Calculated properties

tetragonal (P42/nmc) HfO2:Y,F with Y at a cation-site fraction of 3.12% and F at an anion-site fraction of 1.56%, stress-free, one quasi-random Hf31YO63F cell by r2SCAN+rVV10 (remark: this method missed its lab check; linear only in small fields; functionals disagree widely) => direction-averaged clamped-strain static permittivity 134.0, smallest eigenvalue of the static ε_r tensor at zero strain change 17.4, middle principal static relative permittivity at fixed strain 116.0, maximum principal value of the clamped static dielectric tensor (constant strain) 268.6
non-crystalline In–Ga–Zn oxide with [In]:[Ga]:[Zn] = 1:4:1, O atom (neighbours Ga at 1.91 Å (which has 5 O), In at 2.06 Å (5 O), In at 2.15 Å (5 O); 3.54 Å from the defect) at an O vacancy (charge 0; the missing O was bonded to 1 In, 2 Ga and 1 Zn; nearest metals Ga at 1.5 Å, Zn at 1.8 Å, In at 2.3 Å, Ga at 2.8 Å and Zn at 3.1 Å) by HSE06 ΔSCF on r2SCAN geometries (remark: not checked against measurements; a learned potential made the glass) => O 1s XPS binding energy shift vs. the mean over O atoms in the defect-free film -1.23 eV
theta-Al2O3 (C2/m), Si on Al's site next to interstitial H, charge +1, spin 1/2, on the Al site with 4 O at a mean 1.77 Å, about C1 symmetry, nucleus: O with 1 H at 1.41 Å and 3 Al at 1.80 to 1.94 Å, 1.41 Å from the atom with the most spin by DD-PBE0 on HSE06 geometries (remark: this charge is never the stable one) => Fermi contact hyperfine coupling a_iso of ¹⁷O -155 MHz, anisotropic ¹⁷O hyperfine coupling constant b (A∥ = a + 2b) -33.0 MHz, local spin population from Voronoi analysis 0.201 electrons
luzonite Ga0.75Al0.25As (P-43m), chlorine dopant on an arsenic site (Cl(As)), an ordered alloy by DFT-HSE06 => trap level E_t − E_v (2+/0) 1.18 eV, trap depth E_c − E_t (2+/0) 0.49 eV
rutile titanium dioxide (P42/mnm), chromium dopant on a titanium site (Cr(Ti)), charge 0, spin 1, about C2 symmetry, nucleus: O with 2 Ti at 1.90 to 1.91 Å and 1 Cr at 2.08 Å, 2.08 Å from the atom with the most spin by r2SCAN on HSE06 geometries (remark: in a test radical the isotropic part was over 25% off the all-electron value) => Fermi contact hyperfine coupling a_iso of ¹⁷O 0.94 MHz, anisotropic ¹⁷O hyperfine coupling constant b (A∥ = a + 2b) 0.65 MHz
thermal ALD of Ir on Ir(211) using sequential pulses of Ir(EtCp)(CHD), O2 and H2, doses: 10 Pa for 2 s then 100 Pa for 10 s then 100 Pa for 10 s, with 5 s purges, chd: 1,3-cyclohexadiene by a mean-field microkinetic model on RPBE//rev-vdW-DF2 (worse than guessing on published processes) (remark: this model missed its lab check; every site acts as a step edge in the model; the precursor already loosens a ligand as it lands; the model has no sink for the precursor's carbon, so any that stays limits growth) => ALD window lower temperature limit, 50–400 °C scan 75 °C
vanadium trialuminide (I4/mmm), D022 structure, in shear on (010) along [100], other stresses relaxed by DFT-PBEsol => τ_true(γ = 1.4%) 1.97 GPa, τ_true(γ = 3.5%) 4.90 GPa, τ_true(γ = 7%) 9.59 GPa, τ_true(γ = 10.5%) 13.9 GPa, τ_true(γ = 14%) 17.5 GPa, τ_true(γ = 17.5%) 20.6 GPa
Pt(111) (clean surface), O atom (in CO; bonded to C) of the adsorbed product of the step CCTBA → CO* + C11H10Co2O5* (CCTBA dissociates at its Co-C bond), coverage 0.94 per nm² by r2SCAN on r2SCAN+rVV10 geometries (remark: the program warned about the relaxation's electronic state; the product may have lower forms) => Bader atomic charge q(O) in the electronic ground state -1.07 e, final-state partial charge on O from Bader analysis, including the charge of the core hole -0.70 e, Bader electrons gained by the adsorbate upon core-hole creation (overestimates the charge transfer) 0.93
amorphous indium zinc oxide with an atomic In:Zn ratio of 1:2, O atom (of a hydroxyl; neighbours Zn at 1.89 Å (which has 4 O), Zn at 1.94 Å (4 O), Zn at 2.05 Å (4 O); H at 1.060 Å; 1.06 Å from the defect) at interstitial H (charge +1; as a hydroxyl; nearest metals Zn at 2.4 Å, Zn at 2.4 Å, Zn at 2.5 Å, Zn at 2.6 Å and In at 2.6 Å) by HSE06 ΔSCF on r2SCAN geometries (remark: a learned potential made the glass; without the cell's charged background, about 0.2 eV higher per unit of positive charge) => O 1s XPS binding energy shift vs. the mean over O atoms in the defect-free film 1.83 eV
loss of one Cl atom from adsorbed Al(CH2CHCH2)Cl to the surface, forming Al(CH2CHCH2)* and Cl*, on Al-terminated Ni2Al3(10-11) by RPBE//rev-vdW-DF2 => activation energy from the adsorbed reactant 0.20 eV
NiSi (Pnma), As-F pair (As on Si's site and F off-centre on a vacant Si site), MnP type structure, 96-site supercell, 3.22 Å apart, on lattice sites 3.80 Å apart, sharing 2 host neighbours, F beside 3 Ni by PBEsol on rescaled r2SCAN geometries (remark: not checked against measurements; may include binding to the vacancy beside F; the interaction reaches far, so further shells and periodic images may matter) => binding energy (positive for attraction) 0.142 eV
rocksalt-structured Al0.75Sc0.25N with 2.08% of its cation sites taken by Mg and 2.08% by Zr, stress-free, one quasi-random Al34Sc12ZrMgN48 cell by DFT (LDA) (remark: not checked against measurements) => unit-cell edge length a 4.157 Å
(101)-oriented alpha-cristobalite SiO2 with 4.9 Q3 Si-OH surface sites per nm², band of the Si-O stretch of O bonded to Hf and Si (mixed with the Hf-O stretch of O bonded to Hf and Si; one mode per cell) at the reacting site after the step Hf-O-H* + Hf(NMe2)4 → Hf-O-Hf(NMe2)3* + HNMe2 (earlier: HfCl4 binds at O-H and loses Cl as HCl, then H2O replaces the grafted group's Cl with OH, releasing HCl (three times)), 1.6 nm² cell by r2SCAN+rVV10 (remark: not checked against measurements; the product may have lower forms) => per-cell infrared absorption intensity for light polarized normal to the surface 290 km/mol
the gas-phase silylation MoOCl3 + SiH2Cl2 → MoO(SiHCl2)Cl2 + HCl by PBE0-D3(BJ)//ωB97X-D3(BJ) (remark: not checked against measurements) => enthalpy of activation at 298 K (doublet pathway, from separated reactants) 89.8 kJ mol⁻¹
product complex of the gas-phase protolysis Ti(N(CH3)2)3Cp + HCOOH → Ti(N(CH3)2)2(HCOO)Cp + HN(CH3)2, singlet by ωB97X-D3(BJ) => Ti-N internuclear distance for the bond broken in going from reactants to products 4.48 Å, Mayer bond order of the Ti–N bond broken in the reaction 0.02, H-O internuclear distance for the bond broken in going from reactants to products 2.09 Å, Mayer bond order of the H–O bond broken in the reaction 0.03, r(Ti–O) for the bond made in the reaction 1.95 Å, Mayer bond order of the new Ti–O bond made by the reaction 0.74
HfZrO4 (Pc), Mg on Hf's site next to W on Hf's site, polar orthorhombic phase, Hf and Zr in alternate (001) planes, charge -2, spin 1, about C1 symmetry, nucleus: O with 1 W at 2.09 Å, 2 Zr at 2.16 to 2.25 Å and 1 Hf at 2.24 Å, 2.09 Å from the atom with the most spin by r2SCAN on HSE06 geometries (remark: the sign means little, as η is near 1) => eQV_zz/h at the ¹⁷O nucleus 1.50 MHz
Hf(NH3)Cl(ads) → Hf(NH2)Cl(ads) + H(ads) on HfN(100) with mixed Hf/N termination by optB88-vdW//rev-vdW-DF2 (remark: this method puts whole depositions too far uphill) => Δ_rE for separately adsorbed species -1.96 eV
reaction SiH3CH3* → SiH2CH3* + H* on Si-terminated NbSi2(10-12) precovered with 7.8 CH3O per nm², 1.53 nm² cell by harmonic transition-state theory on optB88-vdW//rev-vdW-DF2 (remark: the same calculation in rev-vdW-DF2 missed its lab check on clean surfaces' barriers; the surface itself rearranges; the layer rearranges into a higher form than its reference, and a lower one may exist; the barrier may be far too high, as the top wasn't joined to the reactant; no saddle, as the path falls straight to the products) => log₁₀ of the reaction probability per gas-surface collision at 300 °C, without blocking by the layer -12.9
H-terminated Si(110) (apart from the reaction site), band of the bend of SiH bonded to three Si (the lower in wavenumber of 2 such; one mode per cell) beside the reacting site before the step SiH3CH3(g) → SiH2CH3* + H* (at two bonded surface atoms (bare Si and bare Si)), 1.3 nm² cell by DFT-PBEsol (remark: not checked against measurements) => per-cell infrared absorption intensity for light polarized normal to the surface 0.3 km/mol
amorphous In2O3 (a-In2O3), O atom (of a hydroxyl; neighbours In at 2.22 Å (which has 6 O), In at 2.25 Å (6 O), In at 2.27 Å (6 O); H at 0.985 Å; 0.98 Å from the defect) at interstitial H (charge +1; as a hydroxyl; nearest metals In at 2.4 Å, In at 2.7 Å, In at 2.8 Å, In at 2.9 Å and In at 3.7 Å) by r2SCAN with a full core hole (remark: such values missed their lab check; a learned potential made the glass) => chemical shift of the O K absorption edge onset vs. the same atom with the defect absent 2.18 eV, O K-edge XAS centroid shift vs. the same atom in the defect-free structure 0.87 eV
tungsten disulfide, recoiling W atom, 2H polytype, bonded to 6 S, 150-atom cell at 0 K, at r2SCAN+rVV10's lattice, kicked about 3° off the line of one of its bonds, away from that neighbour, 42° from pointing at a bonded neighbour, 47° from the c axis, on a line that passes 1.3 Å from the S atom 3.8 Å ahead, one trajectory after a recoil of 20.6 eV by r2SCAN molecular dynamics => residual S vacancy count 0.00, residual W vacancy count 1, total number of atoms left in interstitial, off-lattice or antisite positions 1, number of atoms relocated to another lattice site of their own species 0.00, final PKA distance d_final from its starting site 3.0 Å
MgZn3Se4 (P-43m), Au on Mg's site, an ordered alloy, with the pure elements as reservoirs by rev-vdW-DF2 with HSE06 band edges (remark: not checked against measurements) => formation energy with the Fermi level at midgap 3.44 eV, favoured charge state with the Fermi energy at the middle of the band gap -1 e
(-111) facet of monoclinic HfO2 hydroxylated to 2.3 terminal and 2.3 bridging OH sites per nm², band of the antisymmetric Mo-F stretch of F bonded to Mo (one mode per cell) at the reacting site before the step O-MoF5* + H2O → O-MoF4(OH)* + HF (earlier: MoF6 binds at O-H and loses F as HF), 1.3 nm² cell by rev-vdW-DF2 (remark: not checked against measurements; other bonds also changed, which the equation doesn't show) => per-cell infrared absorption intensity for light polarized normal to the surface 0.0 km/mol
nickel (Fm-3m), (401)-oriented surface, unreconstructed, vicinal to (100) by RPBE on rescaled PBEsol geometries (remark: not checked against measurements) => work function Φ 4.46 eV; vs measured: Ni (Fm-3m): work function 5.15 eV (clean metal electrode)
m-zirconium dioxide, tantalum–yttrium defect pair (Ta(Zr)–Y(Zr)), in its lowest form at each charge by HSEsol (remark: not checked against measurements) => lowest eigenvalue of the elastic dipole tensor in charge state 0 (positive for lattice expansion) 0.3 eV, median of the three elastic dipole tensor eigenvalues for the defect with charge 0 (positive when the crystal tends to expand) 2.4 eV, highest principal component of the elastic dipole tensor, P_max (charge state 0, positive for expansion of the host) 5.3 eV
hydroxylated MgO(111), with 13.1 bridging OH per nm², band of the bend of OH bonded to three Mg (mixed with the bend of OH bonded to Hf and three Mg; the 3rd highest in wavenumber of 4 such; 3 modes per cell) at the reacting site after the step O-H* + Hf(NMe2)4 → O-Hf(NMe2)3* + HNMe2, 0.9 nm² cell by rev-vdW-DF2 (remark: not checked against measurements; the product may have lower forms) => per-cell infrared absorption intensity for light polarized normal to the surface 24 km/mol
hydroxylated (010) surface of β-Ga2O3 with terminal and bridging OH densities of 5.8 and 5.8 nm⁻², respectively, reaction O-H* + Ga(NMe2)3 → O-Ga(NMe2)2* + HNMe2 (first ligand exchange), 1.37 nm² cell by HSE06-D3(BJ)//r2SCAN+rVV10 (remark: r2SCAN+rVV10 missed its lab check on barriers; a higher saddle may lie on the way; other bonds change too; the saddle covers only a later part of the step; the saddle covers only part of the step) => E_a,rev (from adsorbed products) 0.18 eV
amorphous gallium zinc oxide with an atomic Ga:Zn ratio of 5:1, O atom (bonded to 3 Ga; 3.82 Å from the defect) at an O vacancy holding one H (charge +1; as H on metal; the missing O was bonded to 3 Ga; nearest metals Ga at 1.6 Å, Ga at 2.0 Å, Ga at 3.0 Å, Ga at 3.1 Å and Zn at 3.3 Å) by DFT-r2SCAN (remark: not checked against measurements; a learned potential made the glass; includes a lasting rearrangement of the glass; without the cell's charged background, about 0.2 eV higher per unit of positive charge; with the core hole its sign may differ) => initial-state contribution to the O 1s binding energy shift from the average over O atoms in the defect-free film 0.65 eV, initial-state O 1s core-level binding energy shift relative to the same atom in the defect-free structure -0.09 eV
Re(0001) with 1.0 Cl/nm² on the terrace, etch step *ReO3 + *Cl → ReO3Cl(g) (the Re is an adatom, and takes Cl from the terrace), 1.05 nm² cell by RPBE//r2SCAN+rVV10 (remark: not checked against measurements) => ΔE_rxn including desorption of the products 2.18 eV, reaction energy to the most stable adsorbed product state found 1.07 eV, product desorption energy from the most stable adsorption geometry found 1.11 eV
reaction SiH3CH3* → SiH2CH3* + H* on Si-terminated IrSi(011) (axes b < a < c) precovered with 4.4 PF3 per nm², 1.57 nm² cell by harmonic transition-state theory on RPBE//rev-vdW-DF2 (remark: any barrier to entering the layer is left out) => log₁₀ of the reaction probability per gas-surface collision at 300 °C, without blocking by the layer -13.2
gaseous NiOF, name: fluorooxonickel by G0W0@ωB97X-D3(BJ)//ωB97X-D3(BJ) (remark: not checked against measurements) => binding energy of the occupied level numbered 7 from the HOMO, degenerate sets counted once 12.7 eV, binding energy of the occupied level numbered 8 from the HOMO, degenerate sets counted once 13.1 eV, binding energy of the occupied level numbered 9 from the HOMO, degenerate sets counted once 13.8 eV, binding energy of the occupied level numbered 10 from the HOMO, degenerate sets counted once 14.1 eV, binding energy of the occupied level numbered 11 from the HOMO, degenerate sets counted once 14.3 eV, binding energy of the occupied level numbered 12 from the HOMO, degenerate sets counted once 14.4 eV
cubic yttria (Ia-3), calcium–fluorine defect pair (Ca(Y)–F(O)), in its lowest form at each charge by DFT-HSE06 (remark: the supercell may bias an open shell's anisotropy; it may have changed its form; not checked against measurements) => E_f(ε) − E_f(0) for charge state q = +1 with E_F at the VBM, biaxial strain ε = +2% in the (001) plane, most favorable orientation -132 meV